DFT results

## Hf6C2N3 (space group P-31m, trigonal)
DFT (r2SCAN) results
elastic constant (C11): 450 GPa
elastic constant (C12): 139 GPa
elastic constant (C13): 94.1 GPa
elastic constant (C33): 488 GPa
elastic constant (C44): 122 GPa
elastic constant (C15): 21.9 GPa

## FrK2Ag3As2 (space group R-3m, rhombohedral)
r2SCAN+rVV10 results
electron density of states mass: 0.26 m_e
effective density of conduction states at 300 K: 3.4e+18 per cm³
distance to the next conduction band: 0.86 eV
hole mass: 0.59 m_e
hole density of states mass: 1.2 m_e
effective density of valence states at 300 K: 3.1e+19 per cm³

## RbLaNb2O7 (space group Imma)
r2SCAN shifted to the HSE06 gap results
onset of direct absorption at 1 per μm: 3.82 eV
calculated onset above band gap: 0.39 eV
onset of direct absorption at 10 per μm: 5.17 eV
direct absorption at 589 nm: 0.00 per μm
efficiency of an ideal solar cell 0.5 μm thick by direct absorption: 0.5 %

## CaUNbO6 (space group P-31c, trigonal)
hybrid DFT (HSE06) results
calculated least direct gap: 3.36 eV

## FrTe2O6 (space group R-3m, rhombohedral)
DFT (r2SCAN) results
hole mass (in the ab plane): 3.0 m_e
hole mass (along c): 0.25 m_e

## EuSi2 (space group P6/mmm)
DFT (r2SCAN) results
interband ε2 (0.5 eV): 73
interband ε2 (0.75 eV): 61
interband ε2 (1 eV): 57
interband ε2 (1.25 eV): 43
interband ε2 (1.5 eV): 33
interband ε2 (2 eV): 15

## Sr2ScWO6 (space group P-1)
r2SCAN+U results
electron density of states mass: 1.9 m_e
effective density of conduction states at 300 K: 6.5e+19 per cm³
distance to the next conduction band of its spin: 0.08 eV
hole mass: 5.5 m_e
hole density of states mass: 11 m_e
effective density of valence states at 300 K: 9.2e+20 per cm³

## Sc6GaP2Se3 (space group C2/m, monoclinic)
DFT (r2SCAN) results
reflectance (450 nm): 32 %
reflectance (550 nm): 33 %
reflectance (633 nm): 37 %
reflectance (650 nm): 37 %